First-principles data

## CdHg4Zn3S8 (R3m)
r²SCAN results
density: 6.066 g/cm3
average distance from each atom to its closest neighbor: 2.433 angstrom
cell parameter a: 4.020 angstrom
c lattice constant: 80.25 angstrom
mean distance between the sulfur site and the 4 closest atoms: 2.481 angstrom

## HfZrV2Sn2 (Cmcm, No. 63)
PBEsol+DMFT results
long-time d-shell moment in the paramagnet (maximum over sites): 0.411 Bohr magnetons
largest instantaneous d-shell moment m_inst: 1.976 Bohr magnetons
QP mass enhancement: 1.338

## K4SeSO6 (P3m1, No. 156), -2% biaxial strain in the (0001) plane
r²SCAN results
lattice strain perpendicular to the (0001) planes: 2.134 %

## Rb2Cu2HfS4 (C222, No. 21)
HLE17 results
remark: doubtful
harmonic mean of the directional hole effective masses: 2.953 m_e

## Pt2Ge (I4/mmm)
rev-vdW-DF2 results
average DOS within approximately ±0.2 eV of the Fermi level: 0.280 states/eV per atom
mean carrier speed at the Fermi energy: 10.12 10⁵ m/s

## LaLu3N2Se2F2 (Cm, No. 8), +0.5% biaxial strain in the (010) plane
GGA-PBEsol results
remark: without LO-TO splitting
highest optical phonon frequency at Γ: 590 1/cm

## cubic diamond (C), +2.4% biaxial strain in the (110) plane, other dimensions held
PET-OMAD-S (machine-learned potential) results
E_strained − E_unstrained: 22.66 meV atom⁻¹
direction-averaged in-plane stress σip (positive for tension): 25.80 GPa

## Sr2PdCu (R3m, No. 160)
mBEEF results
average DOS within approximately ±0.2 eV of the Fermi level: 0.657 states/eV per atom
mean carrier speed at the Fermi energy: 4.853 10⁵ m/s

## K4Na4SOSe2 (I4mm)
GGA-PBEsol results
E_f: -1.1 eV/atom

## Ba4Te3O (Pm-3m, No. 221)
OFR2 results
E_f: -1.8 eV/atom

## NaIrSSe (R3m, No. 160)
MACE-MPA-0 (machine-learned potential) results
remark: without LO-TO splitting
highest optical phonon frequency at Γ: 317 1/cm

## Ca3As2P (P-62m, No. 189)
GGA-PBEsol results
elastic stiffness constant C33: 102.3 GPa
elastic stiffness constant C44: 34.72 GPa
Poisson's ratio (Hill): 0.242
longitudinal acoustic velocity (polycrystalline average): 5.369 km s⁻¹
transverse elastic wave velocity in the polycrystal: 3.133 km s⁻¹
ΘD (elastic): 355.2 K

## TaVW2 (Imm2, No. 44)
GGA-PBEsol results
E_f: -0.1 eV/atom

## scheelite-type YAsO4
LDA results
computed direct band gap: 4.179 eV

## MgY3C (Pm-3m, No. 221)
PET-OMAD-S (machine-learned potential) results
shear modulus (VRH average): 45.63 GPa
VRH Young's modulus: 111.5 GPa
elastic stiffness constant C11: 137.5 GPa
elastic stiffness constant C12: 31.56 GPa
elastic stiffness constant C44: 41.28 GPa
Poisson's ratio (Hill): 0.222

## Sr3CaAu2Sb2 (P-4m2)
SOGGA results
mean atomic volume: 28 Å3/atom

## TiOs2Ge (Fm-3m, No. 225)
MACE-MPA-0 (machine-learned potential) results
longitudinal acoustic velocity (polycrystalline average): 5.933 km s⁻¹
transverse elastic wave velocity in the polycrystal: 2.887 km s⁻¹
ΘD (elastic): 397.9 K

## Mg2Cd3Se3Te2 (R3m, No. 160), -3.6% uniaxial strain along [0001]
HSE results
remark: without LO-TO splitting
highest optical phonon frequency at Γ: 320 1/cm

## W8AlB3 (P422, No. 89)
PET-OMat-S (machine-learned potential) results
remark: doubtful: the cell and its end members may not have kept one structure
enthalpy of mixing ΔH_mix from the I4/mcm end members W2B and W2Al: 28.03 meV atom⁻¹

## InGaSb2 (R3m)
SevenNet-l3i5 (machine-learned potential) results
mean atomic volume: 33 Å3/atom

## NbAgNi4 (F-43m, No. 216)
optPBE-vdW results
bulk modulus: 186 GPa

## NdFeSi3 (I4mm, No. 107)
SevenNet-0 (machine-learned potential) results
remark: without LO-TO splitting
highest optical phonon frequency at Γ: 331 1/cm

## PbSnSSe (P2/m, No. 10)
r2SCAN-L results
mean atomic volume: 27 Å3/atom

## MgIn2SeS3 (P1, No. 1), +3.6% uniaxial strain along [100], other dimensions held
r²SCAN results
lowest optical-branch frequency at the BZ center (negative for an imaginary mode): 78.35 1/cm
average ε∞: 4.979
zero-frequency electronic refractive index (directional average): 2.231